Simulation summary

Pd9InSn2 in P4/mmm
functional: SevenNet-0 (machine-learned potential)
C44: 49.82 GPa
Hill-averaged Poisson ratio: 0.381
polycrystalline P-wave velocity: 4.244 km/s
transverse sound velocity v_t of the polycrystalline aggregate: 1.863 km/s
Debye temperature from elastic constants: 245.7 K

tetragonal HfWAg intermetallic in P4/nmm, No. 129
functional: PET-OMAD-S (machine-learned potential)
C44: 92.25 GPa
Hill-averaged Poisson ratio: 0.323
polycrystalline P-wave velocity: 4.104 km/s
transverse sound velocity v_t of the polycrystalline aggregate: 2.101 km/s
Debye temperature from elastic constants: 269.9 K

trigonal InAlPBi in P3m1, No. 156, in the InAlPSb lattice
functional: DFT (r2SCAN)
C44: 20.44 GPa
Hill-averaged Poisson ratio: 0.318
polycrystalline P-wave velocity: 4.208 km/s
transverse sound velocity v_t of the polycrystalline aggregate: 2.175 km/s
Debye temperature from elastic constants: 240.1 K

hexagonal InGaSe₃ (indium gallium selenide) in P6₃/mmc, No. 194
functional: MACE-MPA-0 (machine-learned potential)
C44: 19.32 GPa
Hill-averaged Poisson ratio: 0.411

trigonal Ga₂AlN₂P in P3m1, No. 156
functional: MACE-MPA-0 (machine-learned potential)
C44: 51.52 GPa
Hill-averaged Poisson ratio: 0.281
H_V (empirical estimate): 8.341 GPa
polycrystalline P-wave velocity: 6.357 km/s
transverse sound velocity v_t of the polycrystalline aggregate: 3.508 km/s
Debye temperature from elastic constants: 484.0 K

Rb5AgO2Se in P4/mmm
functional: MACE-MPA-0 (machine-learned potential)
C44: 5.79 GPa
Hill-averaged Poisson ratio: 0.302
polycrystalline P-wave velocity: 3.057 km/s
transverse sound velocity v_t of the polycrystalline aggregate: 1.629 km/s
Debye temperature from elastic constants: 168.7 K

tetragonal CdLi₂SiSe₄ in I4̄2m, No. 121
functional: SevenNet-0 (machine-learned potential)
C44: 14.54 GPa
Hill-averaged Poisson ratio: 0.322
polycrystalline P-wave velocity: 3.445 km/s
transverse sound velocity v_t of the polycrystalline aggregate: 1.764 km/s
Debye temperature from elastic constants: 201.8 K

tetragonal Ti₂TaOs intermetallic in P4/mmm, No. 123
functional: MACE-MPA-0 (machine-learned potential)
C44: 82.87 GPa
Hill-averaged Poisson ratio: 0.331
polycrystalline P-wave velocity: 4.838 km/s
transverse sound velocity v_t of the polycrystalline aggregate: 2.430 km/s
Debye temperature from elastic constants: 321.6 K

SrCuGe3 in I4mm, on the lattice of SrPdGe3
functional: PET-OMAD-S (machine-learned potential)
C44: 29.18 GPa
Hill-averaged Poisson ratio: 0.322
polycrystalline P-wave velocity: 3.777 km/s
transverse sound velocity v_t of the polycrystalline aggregate: 1.934 km/s
Debye temperature from elastic constants: 236.9 K

trigonal SrPb₂Te₃ (strontium lead telluride) in P3̄m1, No. 164
functional: PET-OMat-S (machine-learned potential)
C44: 30.70 GPa
Hill-averaged Poisson ratio: 0.273
polycrystalline P-wave velocity: 3.072 km/s
transverse sound velocity v_t of the polycrystalline aggregate: 1.718 km/s
Debye temperature from elastic constants: 171.7 K

tetragonal ScPt₂Cd intermetallic in P4/mmm, No. 123
functional: MACE-MPA-0 (machine-learned potential)
C44: 66.04 GPa
Hill-averaged Poisson ratio: 0.351

tetragonal YSc₂InN (yttrium scandium indium nitride) in P4/mmm, No. 123
functional: MACE-MPA-0 (machine-learned potential)
C44: 72.34 GPa
Hill-averaged Poisson ratio: 0.193
polycrystalline P-wave velocity: 5.831 km/s
transverse sound velocity v_t of the polycrystalline aggregate: 3.595 km/s
Debye temperature from elastic constants: 438.8 K